bare RuAl(110), surface Ru atom (bonded to 6 Al and 4 Ru, and to 2 C and Co of the adsorbate; 0.2 Å above the adsorbate-free surface's top heavy atom) beside intact adsorbed Co(CO)3(NO), coverage 1.00 per nm² by r2SCAN ΔSCF on r2SCAN+rVV10 geometries (remark: its lab check passed, but had no case like this; at best metastable, as a reacted form is lower) → Ru 3d5/2 core-level shift with respect to the substrate line 0.62 eV, initial-state contribution to the Ru 3d5/2 core-level shift relative to the substrate peak 0.55 eV, final-state (screening) contribution to the Ru 3d5/2 binding energy shift from the substrate line 0.07 eV